DFT results

cubic InP (indium phosphide) (space group F-43m), P PKA, E_PKA = 17.2 eV, single run, coordination 4 In, 144-atom box, 0 K, recoil angle ≈3° to [-1-1-1] and 3° to a PKA-to-neighbor bond vector, impact parameter b = 0.1 Å for In 2.5 Å ahead by r²SCAN molecular dynamics -> number of In lattice sites left unoccupied 1, number of P lattice sites left unoccupied 0.00, number of displaced atoms remaining (interstitial, off-site or antisite) 1, like-atom replacement count 0.00, final PKA distance d_final from its starting site 0.3 angstrom